Computed values

At the r2SCAN+rVV10 level, La3AsN in C2/m shows an electrons per atom (filled shells, As 4p) of 3.7, a band centre from the Fermi level (filled shells, As 4p) of -2.70 eV, an electrons per atom (filled shells, N 2p) of 3.8 and a band centre from the Fermi level (filled shells, N 2p) of -3.17 eV.
According to r2SCAN meta-GGA, CaPb2UO6 in P2_1/c has an electrons per atom (filled shells, U 5f) of 2.5, a band centre from the valence band top (filled shells, U 5f) of -1.98 eV, an electrons per atom (filled shells, O 2p) of 4.8 and a band centre from the valence band top (filled shells, O 2p) of -2.20 eV.
At the r2SCAN+rVV10 level, Hg(CF3SO3)2·2H2O in P-1 shows an electrons per atom (filled shells, S 3p) of 1.4, a band centre from the valence band top (filled shells, S 3p) of -5.68 eV, an electrons per atom (filled shells, O 2p) of 4.9, a band centre from the valence band top (filled shells, O 2p) of -3.02 eV, an electrons per atom (filled shells, F 2p) of 5.1 and a band centre from the valence band top (filled shells, F 2p) of -4.94 eV.
According to r2SCAN meta-GGA, HfRhPtCu in Pmmm has an electrons per atom (filled shells, Hf 5d) of 2.9, a band centre from the Fermi level (filled shells, Hf 5d) of -4.14 eV, an electrons per atom (filled shells, Rh 4d) of 8.4, a band centre from the Fermi level (filled shells, Rh 4d) of -3.23 eV, an electrons per atom (filled shells, Pt 5d) of 9.0 and a band centre from the Fermi level (filled shells, Pt 5d) of -4.42 eV.
According to r2SCAN+U+rVV10, C4H8MnN2O6 in C2/c has an electrons per atom (filled shells, C 2p) of 2.0, a band centre from the valence band top (filled shells, C 2p) of -7.14 eV, an electrons per atom (filled shells, O 2p) of 4.8 and a band centre from the valence band top (filled shells, O 2p) of -4.39 eV.
At the r2SCAN meta-GGA level, MgZr(BO3)2 in R-3 shows an electrons per atom (filled shells, Zr 4d) of 1.7, a band centre from the valence band top (filled shells, Zr 4d) of -3.53 eV, an electrons per atom (filled shells, B 2p) of 1.0, a band centre from the valence band top (filled shells, B 2p) of -4.41 eV, an electrons per atom (filled shells, O 2p) of 5.0 and a band centre from the valence band top (filled shells, O 2p) of -2.64 eV.
According to r2SCAN+U, BiFe(BO3)2 in R-3 has an electrons per atom (filled shells, Bi 6s) of 1.9, a band centre from the valence band top (filled shells, Bi 6s) of -8.39 eV, an electrons per atom (filled shells, Bi 6p) of 1.2, a band centre from the valence band top (filled shells, Bi 6p) of -4.40 eV, an electrons per atom (filled shells, Fe 3d) of 5.6 and a band centre from the valence band top (filled shells, Fe 3d) of -6.22 eV.
At the r2SCAN meta-GGA level, Ta2VSi6 in C222 shows an electrons per atom (filled shells, Ta 5d) of 4.5, a band centre from the Fermi level (filled shells, Ta 5d) of -3.19 eV, an electrons per atom (filled shells, V 3d) of 4.2, a band centre from the Fermi level (filled shells, V 3d) of -2.07 eV, an electrons per atom (filled shells, Si 3p) of 2.7 and a band centre from the Fermi level (filled shells, Si 3p) of -4.66 eV.
At the r2SCAN+U level, Sr2NbMoO6 in Fm-3m shows an electrons per atom (filled shells, Nb 4d) of 2.7, a band centre from the valence band top (filled shells, Nb 4d) of -5.82 eV, an electrons per atom (filled shells, Mo 4d) of 4.1, a band centre from the valence band top (filled shells, Mo 4d) of -3.60 eV, an electrons per atom (filled shells, O 2p) of 5.1 and a band centre from the valence band top (filled shells, O 2p) of -4.41 eV.
According to r2SCAN+rVV10, Y7SbAs5 in Cmcm has an electrons per atom (filled shells, Y 4d) of 2.0, an electrons per atom (filled shells, Sb 5s) of 1.5, a band centre from the Fermi level (filled shells, Sb 5s) of -9.70 eV, an electrons per atom (filled shells, Sb 5p) of 4.0, a band centre from the Fermi level (filled shells, Sb 5p) of -2.87 eV and an electrons per atom (filled shells, As 4s) of 1.5.
At the r2SCAN meta-GGA level, Ta3W2Ru in P4/mmm shows an electrons per atom (filled shells, Ta 5d) of 3.9, a band centre from the Fermi level (filled shells, Ta 5d) of -2.74 eV, an electrons per atom (filled shells, W 5d) of 5.0, a band centre from the Fermi level (filled shells, W 5d) of -2.36 eV, an electrons per atom (filled shells, Ru 4d) of 7.3 and a band centre from the Fermi level (filled shells, Ru 4d) of -3.29 eV.
At the r2SCAN meta-GGA level, La2Ni2In in Cmmm shows an electrons per atom (filled shells, In 5s) of 1.2, a band centre from the Fermi level (filled shells, In 5s) of -5.39 eV, an electrons per atom (filled shells, In 5p) of 2.0 and a band centre from the Fermi level (filled shells, In 5p) of -1.63 eV.
According to r2SCAN meta-GGA, SrPbCdO2Cl2 in Cm has an electrons per atom (filled shells, Pb 6s) of 1.8, a band centre from the valence band top (filled shells, Pb 6s) of -5.55 eV, an electrons per atom (filled shells, Pb 6p) of 1.1, a band centre from the valence band top (filled shells, Pb 6p) of -2.36 eV, an electrons per atom (filled shells, Cd 4d) of 9.9 and a band centre from the valence band top (filled shells, Cd 4d) of -7.17 eV.
At the r2SCAN meta-GGA level, KLiN2H4S2O6 in P21 shows an electrons per atom (filled shells, S 3p) of 1.3, a band centre from the valence band top (filled shells, S 3p) of -6.22 eV, an electrons per atom (filled shells, O 2p) of 4.9 and a band centre from the valence band top (filled shells, O 2p) of -2.65 eV.
At the r2SCAN meta-GGA level, LuNiH4 in Cmcm shows an electrons per atom (filled shells, H 1s) of 1.2 and a band centre from the Fermi level (filled shells, H 1s) of -6.71 eV.
At the r2SCAN+rVV10 level, Rb3Tl2NpSe6 in C2/m shows an electrons per atom (filled shells, Rb 4p) of 6.0, a band centre from the Fermi level (filled shells, Rb 4p) of -11.31 eV, an electrons per atom (filled shells, Tl 6s) of 1.4, a band centre from the Fermi level (filled shells, Tl 6s) of -5.63 eV, an electrons per atom (filled shells, Tl 6p) of 1.4 and an electrons per atom (filled shells, Np 6d) of 2.3.
According to r2SCAN meta-GGA, LaEu2Pt3Pb3 in Amm2 has an electrons per atom (filled shells, Pb 6p) of 2.6 and a band centre from the Fermi level (filled shells, Pb 6p) of -2.68 eV.
According to r2SCAN meta-GGA, HfTi2Ni2Pd2As4 in Pm has an electrons per atom (filled shells, Hf 5d) of 3.1, a band centre from the Fermi level (filled shells, Hf 5d) of -3.41 eV, an electrons per atom (filled shells, Ti 3d) of 2.9, a band centre from the Fermi level (filled shells, Ti 3d) of -2.31 eV, an electrons per atom (filled shells, Ni 3d) of 8.9 and a band centre from the Fermi level (filled shells, Ni 3d) of -2.44 eV.
According to r2SCAN meta-GGA, ScAuIn2 in I4/mmm has an electrons per atom (filled shells, In 5p) of 2.2 and a band centre from the Fermi level (filled shells, In 5p) of -3.43 eV.
According to r2SCAN meta-GGA, PdIn5 in Pmma has an electrons per atom (filled shells, Pd 4d) of 9.3, a band centre from the Fermi level (filled shells, Pd 4d) of -3.69 eV, an electrons per atom (filled shells, In 5s) of 1.2, a band centre from the Fermi level (filled shells, In 5s) of -5.17 eV, an electrons per atom (filled shells, In 5p) of 1.8 and a band centre from the Fermi level (filled shells, In 5p) of -3.58 eV.
At the r2SCAN+rVV10 level, AgPtSe4 in Imma shows an electrons per atom (filled shells, Ag 4d) of 9.7, a band centre from the Fermi level (filled shells, Ag 4d) of -4.00 eV, an electrons per atom (filled shells, Pt 5d) of 8.4, a band centre from the Fermi level (filled shells, Pt 5d) of -4.14 eV, an electrons per atom (filled shells, Se 4p) of 4.3 and a band centre from the Fermi level (filled shells, Se 4p) of -3.24 eV.
At the r2SCAN meta-GGA level, CaAgAlF6 in P-31c shows an electrons per atom (filled shells, Ag 4d) of 10, a band centre from the valence band top (filled shells, Ag 4d) of -0.62 eV, an electrons per atom (filled shells, Al 3p) of 0.5, a band centre from the valence band top (filled shells, Al 3p) of -5.43 eV, an electrons per atom (filled shells, F 2p) of 5.7 and a band centre from the valence band top (filled shells, F 2p) of -4.12 eV.
According to r2SCAN+U, Tl2U3WO12 in P-1 has an electrons per atom (filled shells, U 5f) of 2.5, a band centre from the valence band top (filled shells, U 5f) of -1.95 eV, an electrons per atom (filled shells, W 5d) of 2.9, a band centre from the valence band top (filled shells, W 5d) of -5.00 eV, an electrons per atom (filled shells, O 2p) of 4.6 and a band centre from the valence band top (filled shells, O 2p) of -2.94 eV.
At the r2SCAN meta-GGA level, Yb2Ru3Ga10 in P4/mbm shows an electrons per atom (filled shells, Ga 4s) of 0.9, a band centre from the Fermi level (filled shells, Ga 4s) of -6.75 eV, an electrons per atom (filled shells, Ga 4p) of 2.0 and a band centre from the Fermi level (filled shells, Ga 4p) of -3.49 eV.
According to r2SCAN meta-GGA, CaRhZnGa2 in I-4m2 has an electrons per atom (filled shells, Ga 4p) of 2.7 and a band centre from the Fermi level (filled shells, Ga 4p) of -2.77 eV.
According to r2SCAN meta-GGA, Ca3Pt2Zn4 in C2/m has an electrons per atom (filled shells, Pt 5d) of 9.5, a band centre from the Fermi level (filled shells, Pt 5d) of -3.06 eV, an electrons per atom (filled shells, Zn 3d) of 10 and a band centre from the Fermi level (filled shells, Zn 3d) of -7.38 eV.
At the r2SCAN+rVV10 level, Rb2ThCl4F2 in C2/m shows an electrons per atom (filled shells, Cl 3p) of 5.5, a band centre from the valence band top (filled shells, Cl 3p) of -0.91 eV, an electrons per atom (filled shells, F 2p) of 5.4 and a band centre from the valence band top (filled shells, F 2p) of -2.79 eV.
According to r2SCAN meta-GGA, LuNi2SiH in Cmcm has an electrons per atom (filled shells, Lu 5d) of 2.3, a band centre from the Fermi level (filled shells, Lu 5d) of -3.54 eV, an electrons per atom (filled shells, Lu 4f) of 14, a band centre from the Fermi level (filled shells, Lu 4f) of -5.02 eV, an electrons per atom (filled shells, Ni 3d) of 8.9 and a band centre from the Fermi level (filled shells, Ni 3d) of -2.43 eV.
At the r2SCAN+rVV10 level, PbIrF7 in P-1 shows an electrons per atom (filled shells, F 2p) of 5.5 and a band centre from the valence band top (filled shells, F 2p) of -4.13 eV.
At the r2SCAN+rVV10 level, C18H34B2FeN2 in P-1 shows an electrons per atom (filled shells, B 2p) of 2.2, a band centre from the valence band top (filled shells, B 2p) of -3.52 eV, an electrons per atom (filled shells, C 2p) of 3.0 and a band centre from the valence band top (filled shells, C 2p) of -5.85 eV.
At the r2SCAN meta-GGA level, NbV2C2 in R-3m shows an electrons per atom (filled shells, Nb 4d) of 4.0, an electrons per atom (filled shells, V 3d) of 3.8, a band centre from the Fermi level (filled shells, V 3d) of -2.56 eV, an electrons per atom (filled shells, C 2p) of 3.3 and a band centre from the Fermi level (filled shells, C 2p) of -4.67 eV.
At the r2SCAN meta-GGA level, BiAlCrO6 in P4_2nm shows an electrons per atom (filled shells, Bi 6s) of 1.0, a band centre from the valence band top (filled shells, Bi 6s) of -9.55 eV, an electrons per atom (filled shells, Bi 6p) of 1.1, a band centre from the valence band top (filled shells, Bi 6p) of -4.93 eV, an electrons per atom (filled shells, Al 3p) of 0.6 and a band centre from the valence band top (filled shells, Al 3p) of -4.44 eV.